First-principles data

PBEsol run on rhombohedral Co₃Ni₂Cu₃ (R3m), manganese replacing cobalt (next to 9 Co and 3 Cu), 16.7% Mn substitution finished: DOS near EF (about ±0.4 eV) = 1.076 states/eV per atom, spin polarization ratio near the Fermi energy = -29.96 %, net spin magnetic moment per cell = 7.503 μB, highest spin magnetic moment among all atomic sites = 1.639 μB
LDA run on trigonal Zr₂CN (P3m1), neutral carbon vacancy defect (site 3 of 3), 36-atom simulation cell finished: DOS near EF (about ±0.4 eV) = 0.276 states/eV per atom
r2SCAN run on Ta2Si (I4/mcm), W substituting for Si, 1 in 8 finished: DOS near EF (about ±0.4 eV) = 0.645 states/eV per atom
PBEsol run on ZnIn2 (Fm-3m), Sn substituting for In, 1 in 16 (remark: doubtful) finished: DOS near EF (about ±0.4 eV) = 0.319 states/eV per atom
HSE06 run on cubic MgZr₃N (Pm3̄m), neutral magnesium antisite on the zirconium site, 35-atom simulation cell finished: DOS near EF (about ±0.4 eV) = 0.411 states/eV per atom
r2SCAN+rVV10 run on rhombohedral BaSrPdAl (R3m), nickel replacing aluminum, on 1 of 7 sublattice sites finished: DOS near EF (about ±0.4 eV) = 0.844 states/eV per atom
HSE06 run on rhombohedral Zr₄NbN₅ (R3̄m), neutral zirconium vacancy defect (site 2 of 2), 30-atom simulation cell finished: DOS near EF (about ±0.4 eV) = 0.267 states/eV per atom
HSE06 run on Hf2TaNb3N6 (P3m1), neutral Nb vacancy (site 1 of 3), 48-atom cell finished: DOS near EF (about ±0.4 eV) = 0.206 states/eV per atom
rVV10 run on CuAl2-type Ta2Ni (I4/mcm), Au substituting for Ni, 1 in 8 finished: DOS near EF (about ±0.4 eV) = 0.905 states/eV per atom
PBEsol run on cubic Ca₆TaO₈ (Fm3̄m), antimony replacing calcium, 8.33% Sb substitution finished: DOS near EF (about ±0.4 eV) = 0.073 states/eV per atom
PBEsol run on trigonal HfNi₂As₂ (P3̄m1), copper replacing nickel, on 1 of 12 sublattice sites finished: DOS near EF (about ±0.4 eV) = 0.568 states/eV per atom
PBEsol run on tetragonal Ag₂CuSnTe₄ (I4̄2m), neutral tin antisite on the copper site, 32-atom simulation cell finished: DOS near EF (about ±0.4 eV) = 0.312 states/eV per atom